We ran CCSD(T)-corrected RPA+rSE//r²SCAN+rVV10 on AlCl3 adsorbed on α-cristobalite SiO2(101) with 2.4 –OSi(CH3)3 and 2.4 –OH per nm² (molecular adsorption, coverage 0.61 nm⁻²) (remark: not checked against measurements; distant slab atoms move, so it may depend on the cell's size; one of several forms of this termination; counts from the monomer, though the vapour can be largely dimers) and found that its adsorption energy (negative if bound) is -1.53 eV. When gaseous Ir(dmae) (name: (2-dimethylaminoethoxo)iridium) is calculated with ωB97M-V//ωB97X-D3(BJ), the ground-state spin multiplicity is 1. We ran ωB97M-V/SMD//B3LYP-D4 on the aqueous oxidation of the Si-H bond of Si(SiH3)(OH)2-H (a cluster model of silicon) by peracetic acid (3 further explicit waters, etchant at 1 mol/L, multistep oxidation) (remark: this method missed its lab check) and found that its Gibbs energy of the reactant complex relative to the separated reactants (25 °C) is 13.3 kJ/mol, its Gibbs energy of the first transition state relative to the separated reactants (Si-O forms and 3 H transfers, 25 °C) is 70.4 kJ/mol, its Gibbs energy of the first intermediate relative to the separated reactants (adduct, 25 °C) is 55.4 kJ/mol, its Gibbs energy of the second intermediate relative to the separated reactants (adduct, 25 °C) is 37.4 kJ/mol, its Gibbs energy of the third transition state relative to the separated reactants (H-O forms, Si-H breaks, O-O breaks and 3 H transfers, 25 °C) is 103.1 kJ/mol and its Gibbs energy of the product complex relative to the separated reactants (25 °C) is -438.4 kJ/mol. When the reaction O-H* + InEt3 → O-InEt2* + C2H6 (first ligand exchange) on hydroxylated wurtzite ZnO(0001) surface with a bridging OH density of 5.6 nm⁻² (1.08 nm² surface cell) is calculated with transition-state theory on HSE06-D3(BJ)//r²SCAN+rVV10 (remark: r2SCAN+rVV10 missed its lab check on barriers; the polar slab has an unscreened field), the log10 of the rate constant of crossing the barrier in s⁻¹ (from an intermediate, 100 °C) is 1.9, the log10 of the rate constant of crossing the barrier in s⁻¹ (from an intermediate, 200 °C) is 4.1, the log10 of the rate constant of crossing the barrier in s⁻¹ (from an intermediate, 300 °C) is 5.6 and the log10 of the rate constant of crossing the barrier in s⁻¹ (from an intermediate, 400 °C) is 6.6. We ran PBEsol ΔSCF on r²SCAN+rVV10 geometries on a C atom (in C5H5; bonded to H and 2 C, and to Ru of the surface; one of 5 alike) of reacted MgCp2 (split into C5H5Mg (on Al and Ru) and C5H5 (on Ru)) on clean (110)-oriented RuAl surface (surface coverage 1.00 nm⁻²) (remark: not checked against measurements; other products may be lower) and found that its core-level C 1s binding-energy shift (relative to C bonded to H, 2 C and Mg in gaseous MgCp2, after adding the adsorbate-free surface's work function) is -0.85 eV. When a free-standing (111) slab, 1.24 nm thick, of cubic Cu (Fm-3m, no. 225) (6 atomic planes, ordered array of 9 F adatoms per nm² on the upper surface) is calculated with r2SCAN meta-GGA, the density of states at the Fermi level (per atom of the conductor) is 0.297 states/(eV atom). We ran ωB97M-V//PBE0-D3(BJ) on the gas-phase reaction HfCp(NMe2)3 + NH3 → HfCp(NH2)(NMe2)2 + HNMe2 (remark: not checked against measurements; the barrier from the reactants' complex may be much higher) and found that its activation enthalpy at 298 K (one step, from separated reactants) is 28.9 kJ/mol, its Gibbs energy of activation at 298 K and 1 bar (one step, from separated reactants) is 81 kJ/mol, its Gibbs energy of activation at 500 K and 1 bar (one step, from separated reactants) is 115 kJ/mol and its Gibbs energy of activation at 700 K and 1 bar (one step, from separated reactants) is 148 kJ/mol. When the initial uptake of tetrakis(dimethylamido)zirconium after the inhibitor acetylacetone (enol) (100 Pa; a layer with a one-molecule gap in each cell wherever it stays) on bare Cu(111) vs. a-SiO2 (4.1 OH/nm²) (precursor gas at 10 Pa) is calculated with transition-state theory on rev-vdW-DF2//r²SCAN+rVV10 (no better than guessing on published processes) (remark: this method missed its lab check on sticking probabilities; first steps on ideal surfaces, not a film's selectivity; one patch of a glass that a learned potential made; the slab has a lower form; this approach missed its lab check on selectivity; uptake on Cu(111) may be too high; uptake on SiO2 may be too high), the log10 of the uptake rate on Cu(111) over that on SiO2 (150 °C) is -0.1, the log10 of the uptake rate on Cu(111) over that on SiO2 (250 °C) is -1.1 and the log10 of the uptake rate on Cu(111) over that on SiO2 (350 °C) is -2.2. We ran binary-encounter-Bethe (BEB) theory on Hartree-Fock orbitals with an ωB97M-V threshold on gaseous SnH3(CF3) (name: trihydrido(trifluoromethyl)tin) (remark: not checked against measurements) and found that its total electron-impact ionization cross section at 12 eV is 0.0548 Å², its total electron-impact ionization cross section at 15 eV is 0.704 Å², its total electron-impact ionization cross section at 20 eV is 2.14 Å², its total electron-impact ionization cross section at 30 eV is 4.96 Å², its total electron-impact ionization cross section at 50 eV is 7.58 Å² and its total electron-impact ionization cross section at 70 eV is 8.42 Å². We ran RPBE on diffusion of Si-site P via Si vacancies in CaF2-type CoSi2 (path: the lowest for long-range travel) (remark: not checked against measurements) and found that its migration barrier is 1.91 eV, its migration volume (positive if pressure raises the barrier) is 3.4 Å³, its slope of the migration barrier with tensile biaxial strain in the (001) plane (minimum over orientations) is -183 meV/%, its slope of the migration barrier with tensile biaxial strain in the (001) plane (maximum over orientations) is 51 meV/%, its slope of the migration barrier with tensile strain under uniaxial stress along [100] (minimum over orientations) is -56 meV/% and its slope of the migration barrier with tensile strain under uniaxial stress along [100] (maximum over orientations) is 88 meV/%. We ran PBE0-D3(BJ)/SMD//B3LYP-D4 with no outer waters on the aqueous conversion of [Pb(NO3)(H2O)4]⁺ (roughly square pyramidal, singlet, ligand bound by 1 O) to [Pb(NO3)(H2O)2]⁺ (pyramidal, with the ion at the apex, singlet, ligand bound by 2 O) (balanced by liquid water; ligand, in any protonation state: nitrate) (remark: not checked against measurements) and found that its standard Gibbs energy change at 25 °C is -11.7 kJ/mol. When NH3* + O* -> NH2* + OH* on Rh (111) is calculated with r²SCAN+rVV10//rev-vdW-DF2 (remark: not checked against measurements; the slab's lower magnetic state isn't used), the reaction energy (each species adsorbed separately) is 0.34 eV.